DFT results

Formula & Symmetry & Case & Method & Formation energy [eV] \\
\hline
niobium(IV) carbide & I4/mmm & neutral C vacancy defect, 32-atom supercell at +1.6% equibiaxial strain parallel to (001), C-rich growth conditions & PET-OMat-S (machine-learned potential) & -0.14 \\